First-principles data

According to HSE06, CdAuAgO4 [P-1] has an average nearest-neighbor distance around Au (CN = 4) of 1.986 Å.
At the r2SCAN level, Sn2Au5Pd3Sr4Ge6 [Fmm2] shows an average nearest-neighbor distance around Au (CN = 4) of 2.662 Å.
According to PBEsol, Al4AuAg3S2Te6 [P1] has an average nearest-neighbor distance around Au (CN = 4) of 2.668 Å.
According to HSE06, Ag3AuCd2O8 [P-1] has an average nearest-neighbor distance around Au (CN = 4) of 1.981 Å.
According to r2SCAN, Hg2Au3AgO8 [P-1] has an average nearest-neighbor distance around Au (CN = 4) of 2.003 Å.